Calculated properties

| Crystal | Space group | Method | ρ [g/cm³] | Average nearest-neighbor distance ⟨d_NN⟩ [Å] | a [Å] | Lattice parameter c [Å] | Average of the 3 shortest interatomic distances from the Ti site [Å] |
|---|---|---|---|---|---|---|---|
| rhombohedral BiO6ScTi2 | R3 | PBE | 6.088 | 2.067 | 5.440 | 14.23 | 2.019 |